Simulation summary

Compound  Space group  Case  Theory  Remark  Result
Ru3Al2Si  P2/m  -  HSE06  -  density of electronic states g(E) within roughly 0.4 eV on either side of the Fermi level 0.377 states/eV per atom
Ba2La2Si3Ge  Cm  -  r2SCAN  -  cell volume per atom 29.5 Å³/atom
D022 TaAl3  -  Ta-site Sn, 1 of 9 replaced  HSE06  -  density of electronic states g(E) within roughly 0.4 eV on either side of the Fermi level 0.219 states/eV per atom
Mg2NiCoSb2  Ibam  -  PBEsol  -  cell volume per atom 17.9 Å³/atom
Rb2NaHgF6  I4/m  -  HSE06  doubtful: the average over energy may be far from the value at the Fermi level itself, and can even change the other way  density of electronic states g(E) within roughly 0.4 eV on either side of the Fermi level 0.279 states/eV per atom
CoTcCl6  P-31m  -  HSE06  -  theoretical max. energy gap near E_F 2.612 eV; theoretical E_LUMO − E_HOMO 2.612 eV; largest atomic spin magnetic moment 2.626 Bohr magnetons
Cs3BAs2  C2/c  -  PET-MAD-S 1.6 (machine-learned potential)  -  E_form -0.55 eV/atom
Ti3CrRu4  P4/mmm  -  PBEsol  without LO-TO splitting  highest Γ-point phonon frequency 356 1/cm
LaY3Ni4O10  Pm  -  PET-MAD-S 1.6 (machine-learned potential)  -  transverse wave speed c_T in a polycrystalline solid 3.162 km/s; θ_D from the mean sound velocity 462.6 K
H2MnOCl2  Pnma  -  PBEsol+U  -  largest atomic spin magnetic moment 4.648 Bohr magnetons
Pd3Pt3CoAl2  Cm  -  EAM (force field)  doubtful: it relaxed to a cell whose proportions differ from the given one's by over 8%  bulk modulus K 215 GPa
V4Pd4Ag3Au  C2  -  PBEsol  doubtful  magnetic moment 0.01 μB/atom
Sr4Zn3F14  P-62m  F-site S (site 4 of 4), 1 of 28 replaced  r2SCAN+rVV10  -  net spin magnetisation per cell 1 Bohr magnetons; largest atomic spin magnetic moment 0.584 Bohr magnetons
Ca4Ag2BiSbS8  C2/m  -  LDA  -  hole conductivity effective mass (directional harmonic mean) 0.511 m0
Sr8PtBi5  I-4  neutral Bi vacancy (site 2 of 2), 28-atom supercell  PBEsol  -  density of electronic states g(E) within roughly 0.4 eV on either side of the Fermi level 0.243 states/eV per atom
V4AlC2P  P-6m2  C-site B, 1 of 8 replaced  SCAN+rVV10  -  density of electronic states g(E) within roughly 0.4 eV on either side of the Fermi level 0.452 states/eV per atom